Simulation summary

Task: estimate the PET-OMAD-S (machine-learned potential) result for CaCl6GeNa2 (R3).
Answer: formation energy -1.70 eV per atom

Task: estimate the optB86b-vdW result for AlCu4Mg3 (P4/mmm).
Answer: formation energy -0.13 eV per atom